DFT results

antifluorite sodium selenide (Fm-3m) was studied in PBEsol, where its modulus of rigidity (Hill average) equals 15.32 GPa, its modulus of elasticity (Hill average) equals 38.35 GPa, its elastic stiffness constant C11 equals 45.79 GPa, its elastic stiffness constant C12 equals 15.62 GPa, its elastic stiffness constant C44 equals 15.49 GPa and its highest zone-center phonon frequency of the computed cell equals 226.6 1/cm.